Calculated properties

A C atom (bonded to H, 2 C and Ru; one of 6 alike) of intact adsorbed RuCp2 on bare Ru(0001) (coverage 0.99 per nm²) was studied in RPBE ΔSCF on r2SCAN+rVV10 geometries (remark: not checked against measurements; partly dissociated, with a bond stretched by over 18%; at best metastable, as a reacted form is lower), where its C 1s CLS (reference: C bonded to H, 2 C and Ru in RuCp2 gas, adsorbate-free surface WF added) equals -0.52 eV.

Within DD-PBE0, a-InGaZnO (In:Ga:Zn = 5:1:3) with one O atom replaced by N (remark: a learned potential made the glass; not checked against measurements, and a related check on crystals missed; the sites that gave a value needn't be typical) is found to have a standard deviation over sites of the reaction energy for filling the O vacancy from ½N$_{2}$ (charge 0 when empty, -1 when filled, Fermi level at the CBM) of 0.87 eV and a standard deviation over sites of the reaction energy for filling the O vacancy from ½N$_{2}$ (charge +2 when empty, -1 when filled, Fermi level at the CBM) of 0.88 eV.

The band of the bend of OH bonded to Ge (one mode per cell) at the reacting site after the step H2O(g) → OH* + H* (at the two atoms of one dimer (bare Ge and bare Ge)) on H/Si(001)-(2×1) (fully covered apart from the reacting sites) (2.4 nm² cell) was studied in r2SCAN+rVV10 (remark: the product may have lower forms), where its harmonic frequency ω equals 913 1/cm and its harmonic wavenumber with deuterium substituted for hydrogen equals 679 1/cm.

Within rev-vdW-DF2, NH$_{2}$ on the Al/Rh-terminated (110) surface of RhAl (remark: this method missed its lab check) is found to have an E$_{form}$ using NH$_{3}$ gas and H$_{2}$ gas as references of -0.51 eV.

Within PBEsol on r2SCAN geometries, the recoil ejection of Br from the surface of initially clean Cu(111) with 9.1 Br atoms added per nm² (kick along the outward normal to the Br atom, which has 1 Br-Cu bond to the surface and is outermost, 0.66 nm² cell at 0 K) (remark: the same calculation in r2SCAN missed its lab check on differences between elements' cohesive energies) is found to have a single-point removal energy of neutral Br with no geometry optimization of 2.56 eV.

The reaction Ru(EtCp)2 → C14H17Ru* + H* (by C-H scission; Ru(EtCp)2 = bis(ethylcyclopentadienyl)ruthenium) at a full inhibitor layer of butylphosphonic acid (bound by BuPO3H2 → PC4H10O3* + ½ H2; 5.4 per nm²), less one molecule per cell, on W(110) (clean surface) (1.48 nm² cell) was studied in r2SCAN+rVV10 (remark: an unconfirmed saddle; the reference layer relaxed to a lower form), where its reacting C-H distance at the transition state equals 1.66 Å, its reacting H-W distance at the transition state equals 1.79 Å and its reacting C-W distance at the transition state equals 2.43 Å.

Within r²SCAN, C on O's site next to C on O's site in bixbyite In2O3 (Ia-3) (charge +4, C1 symmetry) (remark: further local modes may be missing) is found to have a ⟨d(C–O)⟩ over 2 O neighbours of the defect C closest to O of 1.339 Å, a C-C bond distance at the defect site of 1.379 Å and a total magnetic moment (spin contribution) of 0 Bohr magnetons.

an Al atom added to borophosphosilicate glass (3 B : 2 P : 14 Si) (charge +1, mean over cells' lowest sites) was studied in r²SCAN (remark: this method missed its lab check; the glass is a bond-switching model), where its NN distance around Al equals 1.70 Å.

Within HSE06 (partly with r2SCAN force constants) + T-matrix and Boltzmann transport, fluorine on the antimony site in GaSb (gallium(III) antimonide) (neutral, F relaxed off the site, like an interstitial beside a vacancy, 1e20 defects/cm³) (remark: the same calculation in r2SCAN missed its lab check; from a small supercell, whose images affect the defect strongly) is found to have a phonon heat conductivity at a temperature of 200 K of 17.4 W m-1 K-1, a phonon heat conductivity at a temperature of 400 K of 11.3 W m-1 K-1 and a phonon heat conductivity at a temperature of 600 K of 8.58 W m-1 K-1.

A Zn atom (bonded to 4 O; 3.81 Å from the defect) at an O vacancy holding two H (charge +2; as one H on metal and a hydroxyl; the missing O was bonded to 4 In; nearest metals In at 2.3 Å, In at 2.3 Å, In at 2.3 Å, In at 2.6 Å and Ga at 3.6 Å) in low-density amorphous structure of InGaZnO$_{4}$ at 5.53 grams per cubic centimetre was studied in r²SCAN (remark: such values missed their lab check; a learned potential made the glass), where its C_Q (e²qQ/h) of ⁶⁷Zn equals 26.3 MHz and its quadrupolar asymmetry parameter η$_{Q}$ equals 0.59.

Within LAK, MoPt$_{2}$Si$_{3}$ (Pmc2$_{1}$) (r2SCAN structure, axes a < c < b) is found to have a (ρ₀λ)_a, constant mean free path of 20.8 ×10⁻¹⁶ Ω m², a resistivity–mean free path product for transport along b, constant-λ approximation of 49.9 ×10⁻¹⁶ Ω m², a resistivity–mean free path product for transport along c, constant-λ approximation of 18.7 ×10⁻¹⁶ Ω m² and a ρλ (constant λ, from direction-averaged σ) of 24.7 ×10⁻¹⁶ Ω m².

O_i defect in amorphous Ga-Zn oxide, cation ratio Ga:Zn = 1:5 (at a site where it rests at charge 0 as a peroxide ion, with O bonded to Zn at 1.99 Å, Zn at 2.02 Å, and O bonded to Zn at 2.05 Å, Zn at 2.12 Å, Fermi level at the conduction band minimum, against ½O2) was studied in DD-PBE0 (remark: a learned potential made the glass; not checked against measurements, and a related check on crystals missed; a single hole may be bound too weakly; one site in one model), where its defect formation energy E^f[X^q] for q = -1 equals -1.02 eV.

Within r2SCAN+rVV10//rev-vdW-DF2, the reaction CH3CHC* → CH2CHC* + H* on N/Ti-terminated TiN(100) (remark: not checked against measurements) is found to have a reaction energy relative to isolated adsorbed species, without coadsorbate interactions of 0.71 eV.

Within ωB97M-V//ωB97X-D3(BJ), gaseous V(OMe)⁺ (cation of: methoxovanadium) is found to have a ground state multiplicity M of 4.

The reaction NH2(surface) + 1/2 F2(g) → F(surface) + 1/2 N2(g) + H2(g) on AlN(0001), with NH2 on three in four of the top Al atoms and NH3 on the rest, after replacing 9.0 NH2 per nm² by F (1.00 nm² cell) was studied in RPBE//r2SCAN+rVV10 (remark: not checked against measurements; the polar slab has an unscreened field), where its cumulative average reaction energy up to this coverage, starting from zero equals -3.47 eV.

Within ωB97M-V//r2SCAN+rVV10, the etch reaction SnF4(s) + 4 Hhfac(g) → Sn(hfac)4(g) + 4 HF(g) of bulk solid phase of SnF$_{4}$ (I4/mmm) (remark: only r2SCAN+rVV10 has a lab check's verdict) is found to have a net reaction energy per atom removed of 1.50 eV.

An O atom (bonded to 4 Zn; 3.39 Å from the defect) at an O vacancy (charge +2; the missing O was bonded to 1 In and 3 Zn; nearest metals Zn at 1.9 Å, In at 2.6 Å, Zn at 2.7 Å, Zn at 2.7 Å and Zn at 3.1 Å) in amorphous In-Zn oxide (In:Zn = 1:3) was studied in r²SCAN (remark: such values missed their lab check; a learned potential made the glass), where its ¹⁷O quadrupolar coupling constant C_Q equals -2.38 MHz and its quadrupolar asymmetry parameter η$_{Q}$ equals 0.56.

solid Al(C16H27N2)(Me)2 (C16H27N2 has SMILES CC(C)(C)C[N-]c1ccccc1NCC(C)(C)C) (molecular crystal, space group P-1, 2 formula units per primitive cell) was studied in PBE0-D4//rev-vdW-DF2 (remark: the same calculation in rev-vdW-DF2 missed its lab check on differences between like compounds), where its static sublimation energy without vibrational contributions equals 112.5 kJ mol⁻¹, its molar enthalpy of sublimation at T = 298 K, taken as the electronic sublimation energy minus 2RT equals 107.5 kJ mol⁻¹ and its change in D4 dispersion energy on sublimation (static, gas minus crystal) equals 119.5 kJ mol⁻¹.

Cu incorporated at one Si lattice site in the surface plane of CoSi(100) with mixed Co–Si termination was studied in rev-vdW-DF2 (remark: this method missed its lab check on pure metals), where its segregation energy ΔE$_{seg}$ referenced to a like site 4.4 Å beneath the surface (negative values favour this site) equals 0.04 eV.

the aqueous conversion of [SiF2(OH)2] (tetrahedral, singlet) to [SiF2(OH)2(H2O)] (trigonal bipyramidal, singlet) (balanced by liquid water) was studied in LC-ωPBE-D3(BJ)/SMD//B3LYP-D4 with no outer waters (remark: not checked against measurements), where its Gibbs energy change under standard-state conditions at 25 °C equals 27.7 kJ mol⁻¹.

Within scalar-relativistic Hartree-Fock, the zinc–selenium neutral-atom pair in isolation (lowest electronic state found, relative to the separate atoms) (remark: not checked against measurements) is found to have an interaction energy at a separation of 2 Å of 0.549 eV and an interaction energy at a separation of 2.2 Å of -0.346 eV.

Within r2SCAN-D4//ωB97X-D3(BJ), gaseous SiCl2(NHtBu) (name: (tert-butylamido)dichlorosilicon) (remark: not checked against measurements) is found to have an IE_v of 7.92 eV, an adiabatic ionisation energy of 6.74 eV, an EA_vert of 0.97 eV, an adiabatic electron affinity of 2.01 eV and a vertical detachment energy (VDE) of the anion of 2.93 eV.

Within HSE06 on r2SCAN geometries, 4H-SiC (P63mc) doped with 7.6×10²⁰ cm⁻³ Sn (1.56% of the C sublattice) (periodic array of neutral dopants, site beside 4 Si (hexagonal), at the undoped r2SCAN lattice, site symmetry 3m, no spin-orbit coupling) (remark: not checked against measurements; another form is close in energy, and other methods may prefer it) is found to have a doping-induced shift of the lowest VBM-derived level of -0.147 eV, a lowest-sublevel spectral weight of the split valence band edge E$_{v}$ of 80 %, a doping-induced shift of the second-lowest sublevel of the split valence band edge of 1.003 eV and a spectral weight of the second-lowest VBM-derived level of 16 %.

A Ti atom (bonded to 4 Cl, and to O of the surface) of intact adsorbed TiCl4 on hydroxylated monoclinic HfO2(-111), with 2.3 terminal OH and 2.3 bridging OH per nm² (coverage 0.76 per nm²) was studied in r2SCAN ΔSCF on r2SCAN+rVV10 geometries (remark: not checked against measurements; a bond of the surface opens; less sure, as electrons probably drifted into a level that the hole pulls down; less sure for a transition metal in a compound), where its Ti 2p3/2 BE shift from Ti with 4 bonded Cl neighbors in TiCl$_{4}$ vapor equals -1.90 eV and its screening term in ΔE$_{B}$(Ti 2p3/2) relative to Ti bound to 4 Cl in TiCl$_{4}$(g) equals -1.48 eV.

The band of the antisymmetric Si-O stretch of O bonded to two Si (one mode per cell) at the reacting site after the step O-SiHCl2* + H2O → O-SiHCl(OH)* + HCl (earlier: SiHCl3 binds at O-H and loses Cl as HCl) on OH-terminated amorphous SiO$_{2}$ (4.1 OH nm⁻²) (1.5 nm² cell) was studied in r2SCAN+rVV10 (remark: not checked against measurements; one small patch, and a learned potential made the glass; the product may have lower forms), where its I$_{IR}$ per cell (E ⊥ surface) equals 220 km/mol.

Within RPBE//rev-vdW-DF2, RhHCl$_{2}$ on Rh(111) (remark: the same calculation in rev-vdW-DF2 missed its lab check) is found to have a reaction energy of formation from solid rhodium, gaseous HCl and gaseous H$_{2}$ of -0.66 eV.

Within optB88-vdW//rev-vdW-DF2, *CH$_{3}$CH$_{2}$CH$_{2}$ → *CH$_{3}$CHCH$_{2}$ + *H on the Al/Sc-terminated Al$_{3}$Sc(111) facet (remark: not checked against measurements) is found to have a reaction energy relative to isolated adsorbed species, without coadsorbate interactions of 0.05 eV.

Within transition-state theory on r2SCAN+rVV10, the reaction H(g) + CH3* → CH2* + H2(g) (abstraction by a radical) at a surface Si atom at a step's edge on 4H-SiC(000$\bar{1}$) with bilayer-height steps and H termination away from the reaction site (a neighbouring Si bears H, 2.62 nm² cell) (remark: this method missed its lab check on barriers; a barrierless path may exist) is found to have a log10 of the gas-surface reaction rate in s⁻¹ per free site at a reactant gas pressure of 1 Torr and 1100 °C of 5.2, a log10 of the gas-surface reaction rate in s⁻¹ per free site at a reactant gas pressure of 1 Torr and 1350 °C of 5.3 and a log10 of the gas-surface reaction rate in s⁻¹ per free site at a reactant gas pressure of 1 Torr and 1600 °C of 5.3.

La/Ta co-substituted HfO$_{2}$ (monoclinic, P21/c) with cation fractions of 12.5% and 12.5%, respectively (stress-free, one quasi-random Hf24La4Ta4O64 cell) was studied in r²SCAN, where its ε$_{r}$^S (static, mean) equals 21.0, its lowest principal static κ at fixed strain equals 16.6, its second-largest principal static permittivity at constant strain equals 21.9 and its ε$_{max}$^S (static, largest principal value) equals 24.4.

Mo$_{3}$Al (Pm$\bar{3}$n) (0.2 at.% excess Al) was studied in r2SCAN + transition-state theory with r2SCAN vibrations (remark: this method missed its lab check on diffusion in compounds; a lower path may exist), where its E$_{a}$ of the net-transport (non-tracer) diffusivity of Al at 300 °C equals 5.60 eV, its log10 D_Al (cm²/s) at 100 °C, net transport, not tracer equals -77.8, its log10 D_Al (cm²/s) at 300 °C, net transport, not tracer equals -51.4, its log10 D_Al (cm²/s) at 400 °C, net transport, not tracer equals -44.1, its D$_{0}$ of Al for net transport (not tracer diffusion) equals 0.007 cm²/s and its activation volume for net-transport (non-tracer) diffusion of Al equals 0.91 atomic volumes.

Within HSE06 (relaxed in HSE06), O_i defect in amorphous Ga-Zn oxide, cation ratio Ga:Zn = 5:1 (at a site where it rests at charge 0 as a peroxide ion, with O bonded to Ga at 1.90 Å, and O bonded to Ga at 1.92 Å, Ga at 2.01 Å) (remark: a learned potential made the glass; not checked against measurements, and a related check on crystals missed; one site in one model) is found to have an effective Hubbard correlation energy U of the defect of -0.72 eV.

Within r2SCAN+rVV10, a shorted capacitor of wurtzite Al0.67Sc0.33N (0001) between Ir(111) electrodes (8 cation planes thick, ordered alloy with zigzag chains of the rarer cation, fcc Ir strained to fit the film, abrupt single-domain model, planes counted from the interface that the polarization points away from) (remark: not checked against measurements) is found to have a Fermi-level density of states of cation layer 7 of 0.0097 per eV per cation and a Fermi-level density of states of cation layer 8 of 0.034 per eV per cation.